{"compound": "orthorhombic Mg2Zn3O5", "space_group": "#44", "system": "under uniaxial strain of -3% in the [100] direction", "method": "PBEsol", "mean electron effective mass [m_e]": 0.24}
{"compound": "Li3AuNi2O4", "space_group": "Fddd", "method": "PBE+U", "formation energy [eV/atom]": -1.2}